Computed values

Compound, Case, Method, Mean Si–As distance over 4 neighbors of the defect Si atom in a 64-site cell with one k-point [Å], Total spin magnetic moment [Bohr magnetons]
gallium monoarsenide, "Ga-site Si complexed with Ga-site Cu, Cs-symmetric defect, net charge -1", r2SCAN meta-GGA, 2.399, 0
CuAu-I ordered InGaAs2, "Ga-site Si, In and Ga on alternate (001) planes (real alloy largely random), charge state +1, D2d symmetry", r2SCAN meta-GGA, 2.411, 0